{"formula": "interstitial-type O defect near the boundary of non-crystalline La2O3 on non-crystalline SiO2", "case": "in a-La2O3 2.7 Å from interface 1, nearest neighbours 2 La + 1 O when q = 0, 3 La + 1 Si when q = -2", "xc": "TASK", "remark": "one site in one model; a metastable level in HSE06; includes a wider rearrangement of the stack; the defect moves or rebonds away from this site; not converged with the cell's size; the same calculation in HSE06 missed its lab check", "transition level above valence band of amorphous La2O3 (-1/-2) [eV]": 0.40}
{"formula": "interstitial-type H defect near the boundary of non-crystalline La2O3 on non-crystalline HfO2", "case": "host a-La2O3, depth from interface 1: 0.1 Å, bonded neighbors: 1 O at q = +1, 1 Hf and 2 La at q = -1", "xc": "HSE", "remark": "one site in one model; a metastable level; the H stays a proton, with its electrons on the stack's own atoms; this method missed its lab check", "transition level above valence band of amorphous La2O3 (+1/0) [eV]": 4.20, "transition level below conduction band of amorphous La2O3 (+1/0) [eV]": 0.52, "transition level above valence band of amorphous HfO2 (+1/0) [eV]": 4.88, "transition level below conduction band of amorphous HfO2 (+1/0) [eV]": 0.67, "transition level above valence band of amorphous La2O3 (0/-1) [eV]": 2.02, "transition level below conduction band of amorphous La2O3 (0/-1) [eV]": 2.71}